Computed values

ZrTaCu2 in No. 187 by r2SCAN+SOC (remark: doubtful) → ⟨vF⟩ 3.297 10⁵ m/s